strontium titanate (space group Imma), Ti vacancy, defect formation energy minimized over growth conditions | r2SCAN with HSE06 band edges (remark: further charges may be stable; By its imaginary polar vibration the perfect crystal would distort at 0 K, and these numbers are for the undistorted form) | E$_f$(q = +2, E$_F$ = E$_{VBM}$): 3.38 eV | E$_f$(q = +1, E$_F$ = E$_{VBM}$): 4.28 eV | E$_f$(q = 0, E$_F$ = E$_{VBM}$): 5.37 eV | E$_f$(q = -1, E$_F$ = E$_{VBM}$): 6.75 eV | E$_f$(q = -2, E$_F$ = E$_{VBM}$): 8.35 eV | E$_f$(q = -4, E$_F$ = E$_{VBM}$): 9.65 eV
La$_3$RhO$_6$(14-50) (space group R-3), terminated by LaO$_2$ over LaRhO$_2$ | r²SCAN | surface relaxation Δz of the outer La atoms (relative to the slab center, outward positive): -0.13 Å | surface relaxation Δz of the outer O atoms (relative to the slab center, outward positive): -0.26 Å
NaLi3SiO4 (space group I41/a), Al on Si's site | r2SCAN with HSE06 band edges (remark: further charges may be stable) | acceptor ionization energy (0/-1): 2.35 eV | (0/-1) acceptor level below the conduction band: 4.12 eV
MgZn$_7$O$_8$ (space group Cm), Zn vacancy, crystallographic site 2a located at 0.09, 0, 0.67 | HSE | (+2/+1) double donor level above the valence band: 0.45 eV | (+2/+1) double donor level below the conduction band: 2.36 eV | (+1/-1) transition level above the valence band: 0.71 eV | (+1/-1) transition level below the conduction band: 2.10 eV | (-1/-2) double acceptor level above the valence band: 1.30 eV | (-1/-2) double acceptor level below the conduction band: 1.52 eV
HgBeSe$_2$(101) (space group I-42d), terminated by a half-occupied layer of Se over Hg, from the bulk band edges | HSE | conduction band minimum below the vacuum level: 4.68 eV
Ga$_3$AlP$_4$ (space group P-43m), substitutional Fe on the Ga site | HSE | ZPL position for electron capture by a center of charge 0: 1.53 eV | reorganisation energy λ for electron capture by a centre of charge 0: 0.12 eV | emission peak energy for radiative electron capture in charge state 0: 1.41 eV | full width at half maximum of the emission band at 300 K for electron capture at charge 0: 0.18 eV
BaHfSi3O9 (space group P-6c2), hydrogen interstitial (H_{i}), growth conditions giving the lowest defect formation energy | r2SCAN with HSE06 band edges | E$_f$(q = +1, E$_F$ = E$_{VBM}$): -2.00 eV | E$_f$(q = 0, E$_F$ = E$_{VBM}$): 3.12 eV | E$_f$(q = -1, E$_F$ = E$_{VBM}$): 6.34 eV
PbFCl-type neodymium oxychloride, native Nd interstitial, defect formation energy minimized over growth conditions | r2SCAN with HSE06 band edges | E$_f$(q = +3, E$_F$ = E$_{VBM}$): -5.69 eV | E$_f$(q = +2, E$_F$ = E$_{VBM}$): -2.09 eV | E$_f$(q = +1, E$_F$ = E$_{VBM}$): 1.75 eV | E$_f$(q = 0, E$_F$ = E$_{VBM}$): 6.63 eV | E$_f$(q = -1, E$_F$ = E$_{VBM}$): 11.95 eV | E$_f$(q = -2, E$_F$ = E$_{VBM}$): 17.62 eV
β′-AgZn(100) (space group Pm-3m), terminated by Ag over Zn and, on the other side, terminated by Zn over Ag | r²SCAN | average surface energy: 1.19 J/m2 | mean direction-averaged surface stress (tensile positive): 1.0 N/m
C$_{18}$H$_{32}$CdN$_6$O$_8$ (space group C2), substitutional Cl on the O site, 4c site (0.07, 0.29, 0.31), in equilibrium with the host's decomposition products | r2SCAN+rVV10 with HSE06 band edges | midgap formation energy: 2.89 eV
Ca$_2$NiO$_4$(101) (space group I4/mmm), terminated by O over Ca | r²SCAN | work function: 5.45 eV
corundum alumina, Ge hopping between interstitial positions, 4+ charge state | HSE (remark: this method missed its lab check) | activation energy for 3D migration: 3.42 eV
W$_{0.85}$Hf$_{0.15}$Se$_2$ (space group P6$_3$/mmc), configurationally random alloy | r2SCAN+rVV10 | E$_{mix}$: 42.0 meV atom⁻¹ | ΔH$_{mix}$/[x(1 − x)]: 0.988 eV per shared site | net spin magnetization: 0.03 μB per atom | D$_{calc}$: 8.91 g/cm3 | (V − V$_{Vegard}$)/V$_{Vegard}$: -0.7 %
FeC$_6$H$_2$O$_4$N$_2$·2H$_2$O(110) (space group P-1), terminated by 2 H over O and FeC$_6$H$_2$O$_4$N$_2$ | r2SCAN+rVV10 | Fe magnetic moment (topmost sites, within atomic spheres): 3.56 μ_B
Zr$_3$GeO$_8$ (space group I-42m), interstitial H | HSE | (+1/-1) transition level above the valence band: 4.29 eV | (+1/-1) transition level below the conduction band: 1.44 eV
nickel trifluoride(01-12) (space group R-3), terminated by F over 2 F | r2SCAN+U | surface relaxation Δz of the outer F atoms (relative to the slab center, outward positive): 0.02 Å